[HSE] regular Zr-O bond near the interface of orthorhombic Hf₀.₅Zr₀.₅O₂(100) on amorphous SiO₂, 0.6 Å into the orthorhombic Hf0.5Zr0.5O2 from interface 1, total charge 0, reaction: Zr-O + H2O → Zr-OH + H-O (remark: one path at one site in one model; a route with other bond changes is lower; not checked against measurements): relative energy of the transition state (zero: separated neutral site and H₂O gas molecule) = 0.48 eV